Calculated properties

Fe6BSi2 (P31m), neutral missing Fe atom (V_Fe) (14-fold site), supercell size: 27 atoms by DFT (r2SCAN) -> N(E) within ~0.4 eV of EF 0.457 states/eV per atom, spin polarization near the Fermi level -55.28 %, cell spin magnetic moment 37.99 μ_B, largest on-site spin moment 2.526 μ_B
La3Au4Sn2 (C2/m) by hybrid DFT (HSE06) (remark: doubtful: it includes the strain energy of another functional's geometry) -> formation energy from the elements -0.91 eV per atom